First-principles data

* clean monoclinic HfO₂(1̄11) surface, surface Hf atom (bonded to 6 O, and to N of the adsorbate; 1.1 Å below the adsorbate-free surface's top heavy atom) beside intact adsorbed HNMe2, coverage 0.76 per nm²: PBEsol ΔSCF on r²SCAN+rVV10 geometries (remark: its lab check passed, but had no case like this; less sure for a transition metal in a compound) Hf 4f7/2 core-level shift with respect to the substrate line 0.16 eV